Computed values

LDA run on A15 Mo3Si (Pm-3n), Pd substituting for Si, 25% Pd finished: density of states within about 0.4 eV of the Fermi level = 0.527 states/eV per atom
TASK run on BaPt2As2 (I4/mmm, No. 139), neutral arsenic antisite on the platinum site (4-fold site), 30-atom supercell finished: density of states within about 0.4 eV of the Fermi level = 0.315 states/eV per atom